First-principles data

## CuGaCl₄ [P4̄2c, no. 112]
r²SCAN+D4 results
shear modulus: 9 GPa
Young's modulus: 22 GPa

## LiAg₂SbSeS₃ [P1, no. 1]
r²SCAN results
shear modulus: 12 GPa
Young's modulus: 34 GPa

## NaSrCaGeN₃ [C2/m, no. 12], gap: G0W0, wavelength: 193, period: 100, width: 30, height: 150
Meep, on r²SCAN with the gap of G0W0@r²SCAN results
wire-grid extinction ratio at 193 nm: 42.4 dB
wire-grid transmittance at 193 nm: 26 %

## ZrWRe₂N₆ [R3, no. 146]
r²SCAN results
remark: without scattering by electrons; metallic, and in good metals electrons carry most of the heat; the lattice part leaves out scattering by electrons, so may be too high
lattice thermal conductivity along a at 300 K by the Boltzmann equation in r2SCAN: 2.19 W/(m K)
lattice thermal conductivity along b at 300 K by the Boltzmann equation in r2SCAN: 2.19 W/(m K)
lattice thermal conductivity along c at 300 K by the Boltzmann equation in r2SCAN: 2.73 W/(m K)
mean lattice thermal conductivity with one isotope of each element at 300 K by the Boltzmann equation in r2SCAN: 2.37 W/(m K)
lattice thermal conductivity in its best direction at 300 K by the Boltzmann equation in r2SCAN: 2.73 W/(m K)

## Cs₂Hg₂CdSe₃S [C2/m, no. 12]
HSE06 results
computed band gap: 2.34 eV

## Si2ON2 [Cmc21]
HSE06 results
lattice thermal conductivity in its best direction at 300 K by the Boltzmann equation in HSE06: 99.00 W/(m K)
rise in the lattice thermal conductivity in HSE06 at 300 K with one isotope of each element: 1.6 %

## Hf₂NbCu [P4/mmm, no. 123]
r²SCAN results
density: 11.62 g/cm³
cohesive energy: 5.77 eV/atom
states at Fermi level: 1.046 per eV per atom

## Ta₃W₂Al [P4/mmm, no. 123], (110) slab
r²SCAN results
work function: 4.91 eV

## HgGa₂Si₆Se₂ [P3̄m1, no. 164]
r²SCAN+rVV10 results
density: 4.37 g/cm³
energy above competing phases: 29 meV/atom
cohesive energy: 3.95 eV/atom

## stibnite (antimony(III) sulfide), (100) slab
r²SCAN+rVV10 results
surface energy: 0.23 J/m²

## H₂Se₄O₉ [P1, no. 1]
r²SCAN+rVV10 results
computed least direct gap: 4.48 eV
computed band gap with spin-orbit coupling: 4.18 eV

## HgPt₂Se₃ [P3̄m1, no. 164]
r²SCAN+rVV10 results
density: 10.92 g/cm³
energy above competing phases: -54 meV/atom
cohesive energy: 3.94 eV/atom
states at Fermi level: 0.11 per eV per atom
experiment: density = 10.9 g/cm³ (jacutingaite, synthetic)

## Ni₉O₁₀ [P1̄, no. 2]
r²SCAN+U results
shear modulus: 98 GPa
Young's modulus: 250 GPa

## Co₃Ru [P6̄m2, no. 187]
Meep, on r²SCAN results
contrast of the mask's dense lines: 93.3 %
mask's difference in best focus between two pitches: 11.9 nm

## Sr3Pd2Cu4As6 [I-4m2], (107) surface
r²SCAN results
surface energy: 0.61 J/m²

## Na₈Li(CN₂)₃(N₃)₃ [Pm3̄m, no. 221]
HSE06 results
computed least direct gap: 4.17 eV